{"compound": "Y2HfZrZn12", "space_group": "P-6m2, No. 187", "method": "OFR2", "theoretical E_gap [eV]": 0.00}